First-principles data

At the LDA level, orthorhombic KO₈ (potassium oxide) (space group F222, No. 22) shows a cell volume per atom of 13 Å^3/atom.
At the PET-MAD-S 1.6 (machine-learned potential) level, monoclinic ordered Ca₂PI₀.₅Br₀.₅ (space group P2/m, No. 10) shows a cell volume per atom of 29 Å^3/atom.
According to HSE06, La4AlGa3 (space group Cm) has a cell volume per atom of 29 Å^3/atom.
At the HSE06 level, NiSn2 (space group Pnnm) (remark: doubtful: it relaxed to a cell whose proportions differ from the given one's by over 8%) shows a cell volume per atom of 20 Å^3/atom.
At the HSE12s level, Ba2Mg2CuAg (space group Imma) shows a cell volume per atom of 32 Å^3/atom.
According to MS-PBEl, tetragonal LaPtAs (lanthanum platinum arsenide) (space group I4₁md, No. 109) has a cell volume per atom of 22 Å^3/atom.
At the r2SCAN+rVV10 level, orthorhombic ordered In₀.₂Ga₀.₂Al₀.₆As (space group Imm2, No. 44) shows a cell volume per atom of 24 Å^3/atom.
At the CHGNet 0.3.0 (machine-learned potential) level, zinc-blende BeSe (space group F4̄3m, No. 216) shows a cell volume per atom of 17 Å^3/atom.